DFT results

α-trisilicon tetranitride [P31c, no. 159], Mg_i defect; r2SCAN meta-GGA (remark: the guest may have taken a host atom's site; this charge state isn't settled); magnesium Bader net charge at a total defect charge of -1 1.71 e; magnesium Bader net charge at a total defect charge of -2 1.70 e; magnesium Bader net charge at a total defect charge of -3 1.70 e; magnesium Bader net charge at a total defect charge of -4 1.70 e
clean (110)-oriented InAs surface, reaction Mg (adatom) + In (top layer) → Mg (top layer) + In (adatom) (incorporation of an adatom), 1.57 nm² supercell; r2SCAN+rVV10 (remark: includes a rearrangement of the surface); Bader charge of the Mg adatom 1.55 e; net Bader charge of the top-layer Mg atom 1.55 e
MgCl2 (10-14), top Mg atom (originally bonded to 5 Cl) carrying 2 PF3, 1.56 nm² supercell; r2SCAN+rVV10 (remark: a state may be metastable); Bader charge of the Mg atom 1.73 e; combined Bader charge of the ligands -0.08 e; Δz(Mg), outward positive 1.28 Å; shortest Mg–surface bond length 2.49 Å; number of surface atoms still bonded to the Mg atom 4